Task: estimate the hybrid DFT (HSE06) result for trigonal Nb3VGa2C2(11-20) (P3m1, No. 156) (7.7 Å slab).
Answer: calculated energy gap 0.00 eV